Computed values

YBe2AlB12 [C2/c] / DFT-r2SCAN / net magnetization 0.00 Bohr magnetons per atom